{"formula": "amorphous In-Ga-Zn oxide (In:Ga:Zn = 2:1:2)", "case": "Ga atom (bonded to 4 O; 3.61 Å from the defect) at an O vacancy holding one H (charge +1; as H on metal; the missing O was bonded to 1 In, 1 Ga and 1 Zn; nearest metals Ga at 1.6 Å, Zn at 2.0 Å, In at 2.4 Å, Zn at 3.5 Å and Zn at 3.7 Å)", "xc": "DFT-r2SCAN", "remark": "not checked against measurements; a learned potential made the glass; without the cell's charged background, about 0.2 eV higher per unit of positive charge; with the core hole its sign may differ", "initial-state ΔBE(Ga 1s) vs. the Ga mean in the defect-free film [eV]": -0.07, "Ga 1s BE shift (initial state only, same atom, defective minus pristine) [eV]": 0.16}
{"formula": "amorphous phase of In-Ga-Zn-O with 1:4:1 cation stoichiometry", "case": "O atom (bonded to 1 In and 2 Ga; to 1 In and 3 Ga without the defect; 2.64 Å from the defect) at an O vacancy holding two H (charge +2; as one H on metal and a hydroxyl; the missing O was bonded to 3 Ga; nearest metals Ga at 1.8 Å, Ga at 2.4 Å, Ga at 2.8 Å, Ga at 2.9 Å and Ga at 3.1 Å)", "xc": "DFT-r2SCAN", "remark": "such values missed their lab check; a learned potential made the glass", "¹⁷O NMR quadrupolar coupling parameter C_Q [MHz]": 3.52, "ηQ": 0.20}
{"formula": "antipolar orthorhombic Pbca HfO2 with an uncompensated oxygen-vacancy concentration of 1.56% of O sites", "case": "epitaxially constrained to the polar phase's +2% biaxially strained (001) plane, in its own most stable orientation, Hf32O63 cell", "xc": "HSE06 on r2SCAN+rVV10 geometries", "remark": "not checked against measurements", "energy above the polar Pca2_1 film [meV per formula unit]": -14.3}
{"formula": "monoclinic ZrO2", "case": "F_i defect, total spin moment of 1 μB in the 0 charge state and 0 μB in the -1 charge state, with a metastable structure in the 0 charge state", "xc": "DD-r2SCAN", "remark": "such values missed their lab check", "luminescence band width at 0 K for capture of an electron by the defect with charge 0 [eV]": 0.66}
{"formula": "Cu_5 cluster adsorbed on Cu(100)", "case": "without surface reaction", "xc": "DFT-PBEsol", "remark": "the same calculation in r2SCAN+rVV10 missed its lab check; a larger cell may hold a lower, longer shape", "energy of the heaped or upright form less the flat-lying form [eV]": 0.54}
{"formula": "clean Ge(001)-2×1", "case": "reaction SiH3CH3(g) → SiH2CH3* + H* (dissociative adsorption; SiH2CH3 goes to the Ga atom and H to the Ge atom) at the two atoms of one dimer (bare Ge and bare Ga), 2.56 nm² cell", "xc": "r2SCAN+rVV10", "remark": "one fragment hasn't reached its own site; other bonds change too", "ΔZPE of reaction (separated reactants → product) [eV]": 0.00}
{"formula": "zinc-blende SiC", "case": "Ru_C defect, charge q = 0, n_def = 1×10²⁰ cm⁻³", "xc": "HSE06 (partly with r2SCAN force constants) + T-matrix and Boltzmann transport", "remark": "the same calculation in r2SCAN missed its lab check; may not be converged in the phonon mesh; from a small supercell, whose images affect the defect strongly", "phonon thermal conductivity degradation (T = 300 K) [%]": 63, "1/κ_defective − 1/κ_pristine at 300 K [m K/kW]": 3.1}
{"formula": "Si-Si scission by H2O(l) (Si model cluster: Si(SiH3)(OH)F-SiH3)", "case": "model with 3 extra explicit waters, reacting associatively in pure water", "xc": "PBE0-D3(BJ)/SMD//B3LYP-D4", "remark": "this method missed its lab check; the change with temperature is unreliable", "log₁₀(k_TST/s⁻¹) per bond (pure H₂O, 80 °C)": -0.2, "log₁₀(k_TST/s⁻¹) per bond (pure H₂O, 160 °C)": 0.7}
{"formula": "Mo(C6H6)2 on clean α-MoO3(010)", "case": "non-dissociative adsorption, θ = 0.77 nm⁻²", "xc": "r2SCAN+rVV10", "remark": "the gap nearly closes, so it's sensitive to the cell and method; at best metastable, as a reacted form is lower in r2SCAN+rVV10", "surface distortion energy [eV]": 0.26, "E(adsorbate in adsorbed geometry) − E(relaxed free adsorbate) [eV]": 0.02, "E_int between the deformed adsorbate and surface [eV]": -2.52, "Ec^nl contribution to E_ads [eV]": -0.48}
{"formula": "Rh_2 on clean MgO(100)", "case": "most stable configuration found, no reaction with the surface", "xc": "r2SCAN+rVV10", "remark": "this method missed its lab check", "average adatom–adatom binding energy per atom of the cluster, isolated-adatom reference (positive = attractive) [eV]": 0.89, "detachment energy of one atom to an isolated adatom [eV]": 1.79, "E_form per atom (vs. bulk metal) [eV]": 3.38, "mean adsorption energy per atom relative to free atoms (positive = exothermic) [eV]": 2.41}
{"formula": "adsorbate-free W(110)", "case": "N atom (in C2H6N; bonded to 2 C, and to 2 W of the surface) of the adsorbed product of the step Ti(NMe2)4 → Ti(NMe2)3* + NMe2*, surface coverage 0.88 nm⁻²", "xc": "RPBE ΔSCF on r2SCAN+rVV10 geometries", "remark": "its lab check passed, but had no case like this; the product may have lower forms", "N 1s BE (vs. EF, one-point calibration to experiment) [eV]": 398.68}
{"formula": "gaseous SiHFI2", "case": "name: fluorodiiodosilane", "xc": "ωB97X-D3(BJ)", "zero-point vibrational energy (ZPVE) [eV]": 0.379, "min. harmonic vib. freq. [1/cm]": 86, "highest ν_harm [1/cm]": 2316}
{"formula": "substitutional Sb on the P site in freestanding single-layer black phosphorus", "xc": "rev-vdW-DF2", "preferred charge state when the Fermi level lies at the middle of the band gap [e]": 0.00}
{"formula": "free pair of neutral calcium and rhodium atoms", "case": "lowest-energy state found, with respect to the isolated atoms", "xc": "scalar-relativistic Hartree-Fock", "remark": "not checked against measurements", "V(r = 0.6 Å) [eV]": 911.2, "V(r = 0.7 Å) [eV]": 535.5, "V(r = 0.8 Å) [eV]": 310.8, "V(r = 0.9 Å) [eV]": 185.6, "V(r = 1 Å) [eV]": 114.4, "V(r = 1.1 Å) [eV]": 72.16}
{"formula": "c-BN", "case": "P_B defect, q = +1, 1 unpaired spin, defect density 1e20 cm⁻³, without phonon-carrier scattering", "xc": "r2SCAN + T-matrix and Boltzmann transport", "remark": "this method missed its lab check on dopants that give free carriers; the defect's scattering is probably a little low; leaves out scattering by the defect's spin or reorientation", "lattice contribution to the thermal conductivity at 200 K [W/(m·K)]": 903, "lattice contribution to the thermal conductivity at 400 K [W/(m·K)]": 350, "lattice contribution to the thermal conductivity at 600 K [W/(m·K)]": 272}
{"formula": "diffusion of the Al vacancy in bulk CsCl-type RhAl", "xc": "DFT-r2SCAN", "remark": "not checked against measurements", "diffusion barrier [eV]": 2.22}
{"formula": "amorphous Si3N4 with 4.3 NH2 and 4.3 NH per 100 Å² of surface", "case": "HfCl4 adsorbed on a full inhibitor layer of acetylacetone (enol) (bound by Hacac + NH2* → C5H7O2* + NH3; 3.4 per nm²), less one molecule per cell,, slab cell with a surface area of 1.16 nm²", "xc": "transition-state theory on optB88-vdW//r2SCAN+rVV10", "remark": "not checked against measurements; one patch of a glass that a learned potential made; the slab has a lower form; with estimated vibrations", "Arrhenius activation energy Ea,des for desorption of the intact molecule, T = 250 °C [eV]": 1.56, "log10(k_des/s⁻¹) for molecular desorption at 150 °C": 0.2, "log10(k_des/s⁻¹) for molecular desorption at 250 °C": 3.8, "log10(k_des/s⁻¹) for molecular desorption at 350 °C": 6.2}
{"formula": "α-Al2O3", "sg": "R-3c, no. 167", "case": "Ge_Al defect, q = -3, Ge displaced from the lattice site, without electron-phonon scattering, isotropic average", "xc": "PBEsol (partly with r2SCAN force constants) + T-matrix and Boltzmann transport", "remark": "the same calculation in r2SCAN missed its lab check on dopants that give free carriers; the defect's scattering is probably a little low; may not be converged in the phonon mesh", "number density of defects degrading the 300 K lattice thermal conductivity by 10% [cm⁻³]": 1e+19, "number density of defects degrading the 300 K lattice thermal conductivity by 50% [cm⁻³]": 1.5e+20}
{"formula": "the gas-phase dissociative electron attachment e⁻ + OsH → Os + H⁻", "xc": "ωB97M-V//ωB97X-D3(BJ)", "remark": "not checked against measurements", "0 K thermochemical limit for the reaction [eV]": 1.82}
{"formula": "wurtzite AlN", "sg": "P6_3mc, no. 186", "case": "Sn_Al defect, +1 charge state, 1 × 10²⁰ defects per cm³, excluding scattering by free carriers, isotropic average", "xc": "r2SCAN + T-matrix and Boltzmann transport", "remark": "this method missed its lab check on dopants that give free carriers", "lattice thermal conductivity κL at 300 K in the mass-only approximation for defect scattering [W/(m·K)]": 142}
{"formula": "a 5-layer stack of MoS2 in AbA BcB AbA BcB CaC stacking", "case": "sites lettered from the bottom, anions in capitals", "xc": "rev-vdW-DF2", "remark": "not checked against measurements", "valence-band maximum (VBM) vs. vacuum above the slab [eV]": -5.606, "CBM energy referenced to the top-surface vacuum level [eV]": -4.660}
{"formula": "gas-phase reaction LaCl3(NCMe) → LaCl3 + MeCN", "case": "NCMe: acetonitrile", "xc": "a collision-limit estimate on ωB97M-V//PBE0-D3(BJ)", "remark": "not checked against measurements", "upper bound on log10(k∞/s⁻¹) at 200 °C": 4.9, "upper bound on log10(k∞/s⁻¹) at 300 °C": 7.0, "upper bound on log10(k∞/s⁻¹) at 400 °C": 8.5}
{"formula": "one Mo atom on free-standing monolayer 1H-WS2 with one S vacancy in the upper face", "case": "at the transition state for passing through", "xc": "r2SCAN+rVV10", "ΔE_def(sheet) [eV]": 7.30}
{"formula": "the gas-phase reaction [Y(SiMe3)3]2 → 2 Y(SiMe3)3", "xc": "a collision-limit estimate on ωB97M-V//PBE0-D3(BJ)", "remark": "not checked against measurements", "upper bound on log10(k∞/s⁻¹) at 200 °C": -18.5, "upper bound on log10(k∞/s⁻¹) at 300 °C": -11.4, "upper bound on log10(k∞/s⁻¹) at 400 °C": -6.5}